Computed values

A magnesium-for-gallium substitution next to a carbon-for-gallium substitution in GaN (gallium nitride) was studied in HSE06, where its binding energy (positive if they attract) (C_Ga(+2) + Mg_Ga(-1) → C_Ga–Mg_Ga(+1)) equals 1.44 eV and its binding energy (positive if they attract) (C_Ga(+1) + Mg_Ga(-1) → C_Ga–Mg_Ga(0)) equals 0.66 eV.
Within r²SCAN, a lithium-for-gallium substitution next to a beryllium-for-gallium substitution in monoclinic gallium oxide (remark: the host may rearrange around Be_Ga–Li_Ga(+2)) is found to have a binding energy (positive if they attract) (Be_Ga(+1) + Li_Ga(+1) → Be_Ga–Li_Ga(+2)) of 0.07 eV.
Hydrogen at an interstitial site next to a vacancy in cubic diamond (carbon) was studied in r²SCAN (remark: v_C–H_i(-3) may not be converged), where its binding energy (positive if they attract) (v_C(-2) + H_i(-1) → v_C–H_i(-3)) equals 4.75 eV.
Within r²SCAN, a silicon-for-germanium substitution next to a nitrogen-for-oxygen substitution in rutile germanium dioxide [P4$_{2}$/mnm] is found to have a binding energy (positive if they attract) (N_O(0) + Si_Ge(0) → N_O–Si_Ge(0)) of 0.06 eV and a binding energy (positive if they attract) (N_O(-1) + Si_Ge(0) → N_O–Si_Ge(-1)) of -0.13 eV.